Compound & Case & Theory & Remark & Result \\
\hline
ferroelectric orthorhombic HfO$_2$ & indium incorporated on the hafnium sublattice (In$_\text{Hf}$), net spin 0 μB at charge -1 and 1 μB at charge -2 & HISS & one charge is never the lowest (negative U); the host itself traps this carrier about as well; this method missed its lab check & trap level E$_t$ − E$_v$ (2−/−) 6.90 eV; trap depth E$_c$ − E$_t$ (2−/−) 0.07 eV \\
unsupported (101) slab of rutile GeO$_2$ (space group P42/mnm) containing 6 cation layers & 2×1 cell, with 6 H2O taken up on each face per 46 Å² cell & r2SCAN+rVV10 & not checked against measurements & mean net charge (Bader) on surface H$_2$O with no bonded cation neighbours 0.00 e \\